Computed values

| Compound | Symmetry | System | Theory | Result |
|---|---|---|---|---|
| trigonal Ba$_{2}$Sb$_{2}$Se$_{5}$ | P$\bar{3}$m1, trigonal | - | HSE06 hybrid DFT | calculated band gap 0.76 eV |
| trigonal Cs$_{3}$Mo$_{2}$O$_{8}$Tl | P$\bar{3}$m1, trigonal | gap: HSE06, wavelength: 589, thickness: 500 | r2SCAN meta-GGA | calculated Kane energy E$_{P}$ of the lowest direct interband transition 1.38 eV |